Simulation summary

Formula; Symmetry; Theory; Result
Nb3AsSe3; P63/m; r²SCAN; bulk modulus K 84 GPa
orthorhombic Ba2CoO4; Cmcm, orthorhombic; r2SCAN+U; mean local plus induced spin moment per Co atom 5 μ_B
monoclinic Sn4GeSe6; Cc, monoclinic; r2SCAN+rVV10; ΔE_f -0.3 eV per atom
tetragonal LaCrC; P4/nmm, tetragonal; r2SCAN+rVV10; "d(log moment)/d(log volume) 2.12; bulk modulus of elasticity 72.2 GPa"
hexagonal Hf3Ni4Si2; P-62m, hexagonal; r²SCAN; "Hf 5d PDOS per atom integrated over occupied states 3.2; normalized first moment of the occupied Hf 5d projected density of states about E_F -2.77 eV; Ni 3d PDOS per atom integrated over occupied states 8.8; normalized first moment of the occupied Ni 3d projected density of states about E_F -2.17 eV; Si 3p PDOS per atom integrated over occupied states 3.1; normalized first moment of the occupied Si 3p projected density of states about E_F -3.47 eV"
cubic holmium dodecaboride; Fm-3m, cubic; r²SCAN; "Ho 5d projected DOS at the Fermi level (states/eV per Ho atom) 0.21; B 2p projected DOS at the Fermi level (states/eV per B atom) 0.058"
tetragonal MgMn3Pt12; P4/mmm, tetragonal; r²SCAN; "ρ × λ (worst axis) 11.6 ×10⁻¹⁶ Ω m²; spin polarization of the current 5 %"
monoclinic RbLiSrCl4; P21/m, monoclinic; r2SCAN + SOC; "magnitude of the valence-band spin splitting 0.00 meV; VB spin-splitting coefficient α 0.00 eV Å; conduction-band spin splitting 0.00 meV; linear spin-splitting coefficient of the conduction band 0.00 eV Å"